La_i at the 30° Shockley partial in Si (silicon) (No. 227) (Burgers vector 1/6⟨112⟩, line along ⟨110⟩, glide plane (111), core structure: glide set, with its core atoms paired along the line, one defect per 15.4 Å of line) was studied in HSE06 on r2SCAN geometries (remark: the same calculation in r2SCAN missed its lab check), where its binding energy to the dislocation (positive if they attract, Fermi level 0.16 eV above the valence band) equals 3.95 eV and its binding energy to the dislocation (positive if they attract, Fermi level 1.11 eV above the valence band) equals 2.95 eV.